ZrF4* → ZrF3* + F* on Si-terminated ZrSi2(021) (c < a < b) by rev-vdW-DF2 (remark: this method puts whole depositions too far uphill) => reaction energy (each species adsorbed separately) -0.19 eV
Si2N2O (space group Cmc21), Al on Si's site next to B on Si's site, charge -1, spin 1/2, about C1 symmetry, nucleus: Si with 1 O at 1.62 Å and 3 N at 1.70 to 1.77 Å, 1.77 Å from the atom with the most spin by HSE (remark: the isotropic part lacks core polarization) => principal ²⁹Si hyperfine value (smallest in size) 30.1 MHz, principal ²⁹Si hyperfine value (middle in size) 30.7 MHz, principal ²⁹Si hyperfine value (largest in size) 31.5 MHz
HfO2 (polar orthorhombic Pca2₁) doped with La on 6.25% of the cation sublattice and charge-balanced by vacancies on 1.56% of O sites, clamped to the polar phase's (001) plane at +3% biaxial strain, in its own lowest orientation, one quasi-random Hf30La2O63 cell by GGA-PBEsol (remark: not checked against measurements) => energy relative to the polar Pca21 film -24.8 meV per formula unit
MoN (space group Pnma), K_Mo center by r²SCAN => Bader charge of K 0.61 e, magnetic moment of K 0 μB, relaxation volume 7.5 Å³, shortest K-N distance 2.32 Å, shortest K-Mo distance 2.79 Å
RuSi (space group Pm-3m), Ni migration by the vacancy mechanism, on Si's site, paired with a vacancy of Si by r²SCAN (remark: this method missed its lab check; may not be converged with the cell's size) => activation energy of diffusion at a fixed vacancy concentration 3.10 eV
cleavage of the Ta–O bond by aqueous HF2⁻ in the TaO(OH)2-OTaO(OH)2 cluster model of Ta2O5, 2 further explicit waters, etchant at 1 mol/L, a path on which the metal first binds the new group by ωB97M-V/SMD//B3LYP-D4 (remark: this method missed its lab check; includes the metal's uptake of water; the metal may hold too few waters; forms with a further bridge, which can be much lower, were left out) => electronic energy of the reactant complex relative to the separated reactants -101.2 kJ/mol, electronic energy of the first transition state relative to the separated reactants (Ta-F forms and H transfer) -109.9 kJ/mol, electronic energy of the first intermediate relative to the separated reactants (with the bond whole and a new group other than water on the metal) -162.7 kJ/mol, electronic energy of the second transition state relative to the separated reactants (Ta-F forms) -159.5 kJ/mol, electronic energy of the second intermediate relative to the separated reactants (with the bond whole and a new group other than water on the metal) -232.0 kJ/mol, electronic energy of the third transition state relative to the separated reactants (Ta-O breaks) -164.0 kJ/mol
hydroxylated w-ZnO(0001) with a bridging OH density of 5.6 nm⁻², band of the Zn-O stretch of OH bonded to Zn (one mode per cell) at the reacting site after the step O-H* + HfCl4 → O-HfCl3* + HCl, 1.1 nm² cell by rev-vdW-DF2 (remark: the slab has an unscreened polarization field; the product may have lower forms) => mean length of the stretching bonds 1.934 Å
gallium zinc oxide (amorphous, 1 Ga per 1 Zn), O atom (bonded to 1 Ga and 3 Zn; to 2 Ga and 1 Zn without the defect; 3.22 Å from the defect) at interstitial H (charge -1; as a hydroxyl; nearest metals Zn at 2.4 Å, Ga at 2.5 Å, Ga at 2.6 Å, Zn at 2.7 Å and Ga at 3.0 Å) by r²SCAN (remark: not checked against measurements; a learned potential made the glass; metals trap two of the electrons; includes a lasting rearrangement of the glass; without the cell's charged background, about 0.2 eV higher per unit of positive charge; with the core hole its sign may differ) => initial-state O 1s binding-energy shift (relative to its element's mean in the defect-free film) -0.05 eV, initial-state O 1s binding-energy shift (relative to the same atom without the defect) -0.14 eV
monoclinic HfO2 (space group P21/c), Ca on Hf's site next to S on O's site, charge +1, spin 1/2, on the O site with 3 Hf at a mean 2.08 Å, about C1 symmetry, nucleus: O with 3 Hf at 2.07 to 2.27 Å and 1 Ca at 2.33 Å, 3.27 Å from the atom with the most spin by r2SCAN on HSE06 geometries (remark: this charge is never the stable one) => quadrupole coupling eQVzz/h of ¹⁷O 1.70 MHz, net spin on the atom (in its Voronoi cell) 0.018 electrons
bare β-Si3N4 (0001) surface, surface N atom (bonded to 2 Si, and to Si of the adsorbate; 0.1 Å below the adsorbate-free surface's top heavy atom) beside reacted SiH(NMe2)3 (split into C6H18N3Si (on N and Si) and H (on N)), coverage 0.67 per nm² by r2SCAN ΔSCF on r2SCAN+rVV10 geometries (remark: its lab check passed, but had no case like this; the surface is metastable, as it has a lower form; other products may be lower) => core-level N 1s binding energy (from the vacuum level of the adsorbate-free surface, calibrated to one measured line) 403.18 eV, core-level N 1s binding-energy shift (relative to the substrate's own line) 0.54 eV, initial-state part of the N 1s shift (relative to the substrate's own line) 0.65 eV, final-state (screening) part of the N 1s shift (relative to the substrate's own line) -0.11 eV
aqueous conversion of [Ba(OH)2(H2O)6] (dodecahedral, singlet) to [Ba(OH)2(H2O)5] (capped trigonal prismatic, singlet), balanced by liquid water by ωB97M-V/SMD//B3LYP-D4 with 12 explicit outer waters and a learned potential's vibrations (remark: not checked against measurements; unsure by about 10 kJ/mol) => standard Gibbs energy change at 25 °C 21.0 kJ/mol
7 atomic planes of B1 TaN(111), N-terminated, between CsCl-type RhAl(110) electrodes, listed from the bottom up, matched at 8:12:8 surface cells, strained by up to 2.9%, each crystal's close-packed rows turned from the last one's by 7° then 7° by r2SCAN + Landauer transport (remark: this method missed its lab check on sharp joins of pure metals; an idealized interface; a layer is distorted or partly rebuilt) => specific resistance 50.0 fΩ m², mean electron reflection probability 95.3 %, Landauer conductance per area 0.01904 ×10¹⁵ S/m²
indium gallium oxide (amorphous, 3 In per 1 Ga), O atom (neighbours Ga at 1.98 Å (which has 4 O), In at 2.15 Å (5 O), In at 2.22 Å (5 O), In at 2.27 Å (5 O); 2.7 Å from the defect) at an O vacancy (charge 0; the missing O was bonded to 4 In; nearest metals In at 1.5 Å, In at 2.2 Å, In at 2.2 Å, In at 2.5 Å and In at 3.7 Å), 1 eV broadening, energy scale calibrated to ZnO's measured peak by r2SCAN with half a core hole (remark: such values missed their lab check; a learned potential made the glass) => onset of the O K-edge absorption (where the cross-section reaches 0.25 Mb) 531.09 eV, centroid of the O K-edge absorption (over 528 to 548 eV) 538.32 eV, peak energy of the O K-edge absorption (1st of 2 peaks) 533.4 eV, peak energy of the O K-edge absorption (2nd of 2 peaks) 538.2 eV
6-atom gold nucleus on the surface of monolayer MoSe2, lowest form found, unreacted with the surface by GGA-PBEsol (remark: the same calculation in r2SCAN+rVV10 missed its lab check; the program warned about an electronic state) => energy to detach one atom as an isolated adatom 2.27 eV
InF3(01-12), reaction In* + F* + CH3SH(g) → In(SCH3)* + HF(g) at a top In atom (originally bonded to 6 F), 1.17 nm² cell by RPBE//r2SCAN+rVV10 (remark: not checked against measurements) => reaction energy of the ligand's uptake -0.06 eV
H-terminated Si(100)-(2×1) (one H per dimer atom), etch step (*Si)2(*SiH)SiH → the surface without it + SiH2(g) (SiH2 leaving, with its neighbour's H), 1.18 nm² cell by r2SCAN+rVV10 (remark: its k-points omit Γ, so the gap may be too wide) => highest occupied level of the slab (before the step, relative to vacuum) -5.26 eV, lowest unoccupied level of the slab (before the step, relative to vacuum) -3.56 eV
GaAs(110) (clean surface), C atom (in C4H10Ga; bonded to 2 H, C and Ga; one of 2 alike) of reacted GaEt3 (split into C4H10Ga (on As) and C2H5 (on Ga)), coverage 0.74 per nm² by r2SCAN ΔSCF on r2SCAN+rVV10 geometries (remark: its lab check passed, but had no case like this; other products may be lower) => core-level C 1s binding energy (from the vacuum level of the adsorbate-free surface, calibrated to one measured line) 288.83 eV
clean Pt(111), ordered monolayer of the amine C8H19N (R-NH2 → RNH2*, R = octyl) by r2SCAN+rVV10 on rev-vdW-DF2 geometries (remark: this kind of calculation missed its lab check) => packing density with the lowest energy per molecule (out of 3.75, 4.28 and 5) 3.75 molecules/nm²
quartz (SiO2) (space group P3_221), K_i-Al_Si pair, charge 0, atom: Al with 4 O at 1.70 to 1.77 Å, part of the defect by PBEsol ΔSCF on r2SCAN geometries (remark: such values missed their lab check, which had only other elements) => core-level Al 2p binding-energy shift (relative to Al on Si's site at charge -1) 1.23 eV
aqueous reaction of the H2PO4⁻ anion with Zn(OH)(H2O)2-OZn(OH)(H2O)2 (a model cluster for oxides of In, Ga, Zn or Sn, including IGZO and ITO) that breaks the Zn-O bond, 3 further explicit waters, etchant at 1 mol/L, a path on which the metal first binds the new group by PBE0-D3(BJ)/SMD//B3LYP-D4 (remark: this method missed its lab check; in ωB97M-V/SMD it lies below a neighboring minimum, so is no barrier from that side; includes the metal's uptake of water; the metal may hold too few waters; forms with a further bridge, which can be much lower, were left out) => Gibbs energy of the second transition state relative to the separated reactants (H transfer, 25 °C) -34.8 kJ/mol
the reaction SiH2Cl2* → SiHCl2* + H* on Si-terminated C54-TiSi2(111) precovered with 4.4 CH3CH(CH3)O per nm², 1.36 nm² cell by RPBE//rev-vdW-DF2 (remark: the surface itself rearranges; the layer rearranges into a lower form than its reference; an adsorbed state may be short-lived; the layer has a lower arrangement that the search missed; counts from the reactant's rearranged layer; the top may be too high, as its layer is in a higher form than the reactant's; the search may have missed a lower arrangement of the layer; getting through the layer probably has a higher barrier; the reactant is unbound in this method, so this means little) => activation barrier from the adsorbed reactant 2.19 eV
clean Al(111), ordered monolayer of the sulfonic acid C6H6O3S (R-SO3H → RSO3* + ½ H2, R = phenyl), 3.63 molecules per nm², 1 per cell by BEEF-vdW on rev-vdW-DF2 geometries (remark: not checked against measurements) => work function of the uncoated surface 4.29 eV
Cu (space group Fm-3m), magnesium impurity atom on the (111) facet, unreconstructed, with the A step (close-packed, with a square microfacet), on the vicinal (557) surface with terraces 12.4 Å wide, one Mg per 7.6 Å of step, relative to Mg in place of a top-layer Cu atom in the terrace's middle by GGA-PBEsol (remark: not checked against measurements) => site energy (in place of a step-edge Cu atom) -0.21 eV, site energy (in place of a top-layer Cu atom at the step's foot) 0.13 eV, site energy (attached to the step as an adatom, with the extra Cu atom at the bulk's energy) -0.14 eV, site energy (as an adatom on the terrace, with the extra Cu atom at the bulk's energy) 0.40 eV
cubic BN, Si_B-C_B pair, in its lowest form at each charge by r²SCAN (remark: the pair may not be bound; not checked against measurements) => lowest principal value of the elastic dipole (positive if it expands the crystal) (charge +2, Fermi level at the valence band top) 14.3 eV, middle principal value of the elastic dipole (positive if it expands the crystal) (charge +2, Fermi level at the valence band top) 15.2 eV, highest principal value of the elastic dipole (positive if it expands the crystal) (charge +2, Fermi level at the valence band top) 15.7 eV
COOH adsorbed on Ir(211) precovered with 1.6 (Cp) per nm², 1.82 nm² cell by rev-vdW-DF2 => net Bader charge on the adsorbate -0.36 e, work function change on adsorption 0.10 eV, highest harmonic wavenumber of the adsorbate 3539 cm-1
near-interface B–H complex (B on the Si site) in Si4O5N2/Si(001), 1.1 Å into the Si from interface 1 by HISS (remark: one site in one model; includes a wider rearrangement of the stack; not checked against measurements) => binding energy (positive if bound) relative to a free H atom (charge +1 before and after) 0.44 eV
indium zinc oxide (amorphous, 1 In per 2 Zn), In atom (bonded to 6 O; 3.66 Å from the defect) at an O vacancy (charge 0; the missing O was bonded to 4 Zn; nearest metals Zn at 1.6 Å, Zn at 1.7 Å, Zn at 1.8 Å, Zn at 2.4 Å and Zn at 3.4 Å) by HSE06 on r2SCAN geometries (remark: such values missed their lab check, which had only other elements; a learned potential made the glass; the sign means little, as η is near 1) => quadrupole coupling C_Q of ¹¹⁵In -237 MHz
reaction chd* → cyclo[CH2CHCHCHCHCH]* + H* on Ru(0001) precovered with 1.3 dmbd per nm², 1.59 nm² cell, chd: 1,3-cyclohexadiene, dmbd: 2,3-dimethylbutadiene by rev-vdW-DF2 (remark: this method missed its lab check on clean surfaces' barriers; the clean surface's cell may differ in width) => energy of the transition state less that on the clean surface, both relative to the gas 0.33 eV
substitution of Si by Sb at the coincidence interface formed by the Si-terminated (111) surface of CoSi2 and the (0001) surface of Ti, substituting on the most compressed Si site, one solute atom per 0.86 nm², matched at 7:12 surface cells, rotated by 10.9°, Ti strained by -2.2% and -2.2% by r²SCAN (remark: not checked against measurements; an idealized interface, with no sites tried inside the Ti; the partner has distorted; the host has moments that may be an artifact; the interface was relaxed in a higher electronic state) => segregation energy from a substitutional site in bulk CoSi2 (negative if bound) 0.10 eV
TiSi-on-TiSi(210) thermal ALD (Si-terminated surface, b < c < a) with Ti(C6H6)2 in the first half-cycle and SiH2I2 in the second, doses: 10 Pa for 2 s then 100 Pa for 10 s, with 5 s purges by a mean-field microkinetic model on optB88-vdW//rev-vdW-DF2 (worse than guessing on published processes) (remark: this model missed its lab check; the model has no sink for the precursor's carbon, so any that stays limits growth; some by-products' volatility is assumed; self-limited growth, off the film's composition, with solid SiC favoured) => net Si growth per cycle (400 °C) 3.2 atoms/nm², net Ti growth per cycle (400 °C) 1.6 atoms/nm²
substitutional Mo on the Ru site in amorphous Ru50Ta50, mean over sites by RPBE on r2SCAN geometries (remark: the same calculation in r2SCAN missed its lab check; a learned potential made the glass; only 1 site gave a value; sites were chosen for an easy hop of the host's atom) => activation energy of the vacancy hop relative to Ru's own (barrier difference less binding) -0.18 eV
B1 PbS, Cd_Pb center, in the growth that favours it most, with chemical potentials relative to the elements of -0.23 eV for Cd and 0 eV for Pb by r2SCAN+rVV10 with HSE06 band edges (remark: not checked against measurements) => formation energy with Fermi level at valence band top (charge 0) 0.31 eV, formation energy with Fermi level in mid gap 0.31 eV